Computed values

Mo(PF3)6/HCHO process for Mo, Mo(PF3)6(g) + 18 HCHO(g) → Mo(s) + 18 CO(g) + 6 PH3(g) + 18 HF(g) by optB88-vdW//rev-vdW-DF2 (remark: this method missed its lab check, putting depositions too far uphill) => ΔE_rxn (electronic) 19.03 eV, ΔG at 200 °C with each gas at 1 bar 0.86 eV, ΔG at 300 °C with each gas at 1 bar -2.51 eV, ΔG at 400 °C with each gas at 1 bar -5.88 eV
reaction Rh(CH2CHCH2)3(g) + 3/2 CH3OH(g) → Rh(s) + 3/2 HCHO(g) + 9/2 C2H2(g) + 9/2 H2(g) by optB88-vdW//rev-vdW-DF2 (remark: this method missed its lab check, putting depositions too far uphill) => ΔE_rxn (electronic) 11.24 eV, ΔG at 200 °C with each gas at 1 bar 4.40 eV, ΔG at 300 °C with each gas at 1 bar 3.26 eV, ΔG at 400 °C with each gas at 1 bar 2.10 eV